DFT results

full-Heusler ZrRu2Sn (+1% (001) biaxial strain, out-of-plane dimension fixed) was studied in DFT-LDA, where its density of states within about 0.2 eV of the Fermi level equals 0.124 states/eV per atom.

Within r2SCAN+SOC, RhPt3Zn4 [P4/mmm] (+4.5% shear strain between [100] and [001]) is found to have a density of states within about 0.2 eV of the Fermi level of 0.193 states/eV per atom, an energy relative to the unstrained cell of 9.247 meV/atom and a shear stress of 4.754 GPa.

Within HSE06 hybrid DFT, cubic MgHfPtZn [F-43m, no. 216] (under an applied pressure of 5 GPa) is found to have a density of states within about 0.2 eV of the Fermi level of 0.345 states/eV per atom and a mean Fermi velocity of 4.988 10⁵ m/s.

Within BEEF-vdW, hexagonal VAuGa [P-62m, no. 189] (in the unit cell of VIrGa) is found to have a density of states within about 0.2 eV of the Fermi level of 0.917 states/eV per atom, a spin polarisation near the Fermi level of 35.08 % and a largest spin moment on one atom of 1.201 μB.

Within DFT-LDA, AuLiIn2O4 [P-6m2] (at 4 GPa) is found to have a density of states within about 0.2 eV of the Fermi level of 0.112 states/eV per atom.

Within HSE06 hybrid DFT, rhombohedral HfZrVN2 [R3m, no. 160] (in the unit cell of HfZrNbN2) is found to have a density of states within about 0.2 eV of the Fermi level of 0.398 states/eV per atom.

Within HISS, tetragonal ZrTaRu2 [P4/mmm, no. 123] is found to have a density of states within about 0.2 eV of the Fermi level of 0.594 states/eV per atom and a mean Fermi velocity of 4.473 10⁵ m/s.

Within rVV10, 1T-TiSe2 is found to have a density of states within about 0.2 eV of the Fermi level of 0.335 states/eV per atom and a mean Fermi velocity of 3.326 10⁵ m/s.

Within r2SCAN+rVV10, monoclinic ordered SrNiRuSi1.5Ge0.5 [C2, no. 5] is found to have a density of states within about 0.2 eV of the Fermi level of 0.347 states/eV per atom.

Mg2ZnSi [Amm2] was studied in DFT-LDA, where its density of states within about 0.2 eV of the Fermi level equals 0.281 states/eV per atom and its mean Fermi velocity equals 8.856 10⁵ m/s.

Within r2SCAN meta-GGA, orthorhombic NbWRhCu [Pmm2, no. 25] is found to have a density of states within about 0.2 eV of the Fermi level of 0.611 states/eV per atom, a mean Fermi velocity of 4.427 10⁵ m/s, a Drude plasma energy (mean over directions) of 5.200 eV and a resistivity times mean free path, ρλ (mean over directions) of 9.657 10⁻¹⁶ Ω m².

Ti2AgCuGa2 [P-6m2] (at 12 GPa) was studied in HSE06 hybrid DFT, where its density of states within about 0.2 eV of the Fermi level equals 0.553 states/eV per atom.

tetragonal CaZn2WAs4 [I-42m, no. 121] was studied in DFT (PBEsol), where its density of states within about 0.2 eV of the Fermi level equals 0.111 states/eV per atom, its elastic constant C11 equals 79.22 GPa, its elastic constant C12 equals 50.99 GPa, its elastic constant C13 equals 50.89 GPa, its elastic constant C33 equals 61.47 GPa and its elastic constant C44 equals -8.89 GPa.

Within DFT-LDA, orthorhombic AlBAsSb [Pmm2, no. 25] (uniaxial strain ∥ [001]: +1.5%) is found to have a density of states within about 0.2 eV of the Fermi level of 0.055 states/eV per atom.

tetragonal NbSi2C3 [I-4m2, no. 119] was studied in HSE06 hybrid DFT, where its density of states within about 0.2 eV of the Fermi level equals 0.318 states/eV per atom.

tetragonal La2ZnO2 [I4/mmm, no. 139] was studied in vdW-DF-cx, where its density of states within about 0.2 eV of the Fermi level equals 0.530 states/eV per atom, its shear modulus (Hill average) equals 29.76 GPa, its Young's modulus (Hill average) equals 77.51 GPa, its elastic constant C11 equals 118.9 GPa, its elastic constant C12 equals 48.04 GPa and its elastic constant C13 equals 42.88 GPa.

Within r2SCAN meta-GGA, orthorhombic Cu2GeO3 [Imm2, no. 44] is found to have a density of states within about 0.2 eV of the Fermi level of 0.096 states/eV per atom.

tetragonal Pt2Au [I4/mmm, no. 139] was studied in r2SCAN+SOC, where its density of states within about 0.2 eV of the Fermi level equals 0.989 states/eV per atom.

orthorhombic SrAg2PbGe [Imm2, no. 44] was studied in DFT (PBEsol), where its density of states within about 0.2 eV of the Fermi level equals 0.304 states/eV per atom, its shear modulus (Hill average) equals 26.13 GPa, its Young's modulus (Hill average) equals 68.22 GPa, its Poisson's ratio (Hill average) equals 0.305, its longitudinal speed of sound in a polycrystal equals 3.372 km/s and its transverse speed of sound in a polycrystal equals 1.785 km/s.

Within HISS+SOC, hexagonal Ta4Cr3 [P6/mmm, no. 191] (uniaxial strain ∥ [0001]: +1.2%) is found to have a density of states within about 0.2 eV of the Fermi level of 0.542 states/eV per atom, an energy relative to the unstrained cell of 2.198 meV/atom and a uniaxial stress, positive in tension of 4.118 GPa.

Within DFT (PBEsol), hexagonal TiGe [P-6m2, no. 187] is found to have a density of states within about 0.2 eV of the Fermi level of 0.710 states/eV per atom, a spin polarisation near the Fermi level of 47.70 % and a largest spin moment on one atom of 0.905 μB.

Within r2SCAN meta-GGA, orthorhombic CaAuAg [Imm2, no. 44] is found to have a density of states within about 0.2 eV of the Fermi level of 0.327 states/eV per atom.

Within rMS-RPBEl, ZrNbN2 [P4/mmm] (+1.12% shear strain between [110] and [001]) is found to have a density of states within about 0.2 eV of the Fermi level of 0.443 states/eV per atom, a mean Fermi velocity of 8.392 10⁵ m/s, an energy relative to the unstrained cell of 0.430 meV/atom and a shear stress of 1.105 GPa.

Within optB88-vdW, tetragonal W2B [I4/mcm, no. 140] (biaxially strained by +0.75% in the (110) plane) is found to have a density of states within about 0.2 eV of the Fermi level of 0.575 states/eV per atom.

Ti3RuPd4 [P4/mmm] was studied in HSE06 hybrid DFT, where its density of states within about 0.2 eV of the Fermi level equals 0.344 states/eV per atom.

trigonal In2GeSTe2 [P3m1, no. 156] was studied in M06-SX, where its density of states within about 0.2 eV of the Fermi level equals 0.124 states/eV per atom.

tetragonal HfPd5Al [P4/mmm, no. 123] was studied in r2SCAN meta-GGA, where its density of states within about 0.2 eV of the Fermi level equals 0.169 states/eV per atom.

Within DFT-LDA, CdI2-type ZrTe2 (uniaxial strain ∥ [11-20]: +2%) is found to have a density of states within about 0.2 eV of the Fermi level of 0.310 states/eV per atom, a mean Fermi velocity of 4.210 10⁵ m/s, an energy relative to the unstrained cell of 2.535 meV/atom and a uniaxial stress, positive in tension of 1.404 GPa.

Within DFT-LDA, tetragonal CuGeP2 [I-42d, no. 122] is found to have a density of states within about 0.2 eV of the Fermi level of 0.493 states/eV per atom.

Ti3TaIn2 [P4/mmm] (at 10 GPa) was studied in HISS+SOC, where its density of states within about 0.2 eV of the Fermi level equals 0.337 states/eV per atom.

tetragonal Mo5Nb3 [P4/mmm, no. 123] was studied in MS-PBEl, where its density of states within about 0.2 eV of the Fermi level equals 0.479 states/eV per atom.

rhombohedral Ca2LaO2 [R-3m, no. 166] was studied in r2SCAN+rVV10, where its density of states within about 0.2 eV of the Fermi level equals 0.390 states/eV per atom.